HISS predicts that a regular O atom (as a self-trapping site) near the interface of amorphous HfO2 on amorphous InGaZn4O7 (3.6 Å into the amorphous HfO2 from interface 2, at a site bonded to 3 Hf, Fermi level at the VBM of amorphous InGaZn4O7) (remark: one site in one model; not converged with the cell's size; not checked against measurements) has a formation energy for charge +2 with the neutral as-built site as zero of -2.84 eV.
DD-PBE0 on HSE06 geometries predicts that the La_{Hf} defect in zircon-type HfO4Si (charge +1, spin 1, about C1 symmetry, nucleus: O with 1 Si at 1.66 Å and 2 Hf at 2.19 to 2.29 Å, 2.25 Å from the atom with the most spin) (remark: the defect's images may have set the spin's place; the sign means little, as η is near 1) has a nuclear quadrupole coupling constant of ¹⁷O of 4.20 MHz.